Calculations on SrCaIrZn (R3m) with r²SCAN+rVV10 yield an interband imaginary permittivity ε″ at 0.5 eV of 19, an interband imaginary permittivity ε″ at 0.75 eV of 25, an interband imaginary permittivity ε″ at 1 eV of 22, an interband imaginary permittivity ε″ at 1.25 eV of 18, an interband imaginary permittivity ε″ at 1.5 eV of 13 and an interband imaginary permittivity ε″ at 2 eV of 11. Calculations on Zr2Mn2In (Cmmm) with r2SCAN yield a magnetic moment per atom of 1.54 Bohr magnetons per atom. Calculations on intermetallic NbIr7 (#225) with r2SCAN yield an E_form of -0.30 eV per atom. Calculations on Ti8Pt3Ag (P4/mmm) with r2SCAN yield a V/N of 16.2 Å³/atom. With HSE06, we obtain for C4H2BrIN2 (Pnma) a calculated band gap of 3.87 eV. With r²SCAN+U, we obtain for strontium manganite (SrMnO3) (#12) a minimum Mn–O interatomic distance of 1.89 Å and a minimum Sr–O interatomic distance of 2.56 Å. With HSE06, we obtain for the francium neptunium oxide FrNp2O7 (#10) a max abs(m) in Np atomic spheres of 0.45 Bohr magnetons. With r2SCAN, we obtain for AlP3O9 (P-3c1) a r2SCAN band gap without spin-orbit coupling of 6.56 eV. With r²SCAN+rVV10, we obtain for C8H4N8Tl2 (#15) an energy separation ΔE to the next valence band of 0.00 eV. With r2SCAN, we obtain for Sr4RuNbO8 (Cmmm) a 4d orbital population per Ru atom (occupied states) of 6.2, a normalized first moment of the occupied Ru 4d projected density of states about the VBM of -3.13 eV, a 4d orbital population per Nb atom (occupied states) of 2.7, a normalized first moment of the occupied Nb 4d projected density of states about the VBM of -6.14 eV, a 2p orbital population per O atom (occupied states) of 5.1 and a normalized first moment of the occupied O 2p projected density of states about the VBM of -4.48 eV. Calculations on Ti3TaIr2 (P4/mmm) with r2SCAN yield a minimum Ti–Ir interatomic distance of 2.67 Å and a minimum Ti–Ta interatomic distance of 2.79 Å. With r2SCAN, we obtain for the calcium plutonium oxide Ca2PuO5 (#15) a V/N of 15.0 Å³/atom. With r2SCAN, we obtain for the hafnium aluminum germanide Hf4AlGe (#97) a 4p orbital population per Ge atom (occupied states) of 3.1 and a germanium 4p band centre (filled states only, Fermi level at zero) of -3.08 eV. With r²SCAN+rVV10 shifted to the HSE06 gap, we obtain for C7H8BrNO2S (#14) an optical absorption edge at 1 μm⁻¹ (direct transitions only) of 4.82 eV, a calculated onset–gap separation (E_onset − E_gap) of 0.02 eV, an optical absorption edge at 10 μm⁻¹ (direct transitions only) of 4.82 eV, a direct absorption coefficient at 589 nm of 0.00 per μm and a maximum theoretical PV efficiency for a 0.5-micrometer-thick absorber (direct absorption only) of 0.0 %. With r2SCAN, we obtain for the rubidium gold oxide Rb4AuO4 (#87) an E_VBM − E_VBM(opposite spin) of 0.16 eV and a spin splitting between the conduction band edges of 2.64 eV. With r2SCAN, we obtain for Ba3BiRuIrO9 (Cc) a 5p orbital population per Ba atom (occupied states) of 5.9, a normalized first moment of the occupied Ba 5p projected density of states about the VBM of -12.21 eV, a 6s orbital population per Bi atom (occupied states) of 1.7, a normalized first moment of the occupied Bi 6s projected density of states about the VBM of -8.58 eV, a 6p orbital population per Bi atom (occupied states) of 1.2 and a normalized first moment of the occupied Bi 6p projected density of states about the VBM of -5.35 eV.